Calculated properties

Within MACE-MPA-0 (machine-learned potential), Ag2HgGeO4 (No. 39) is found to have a mean atomic volume of 16.1 Å^3/atom.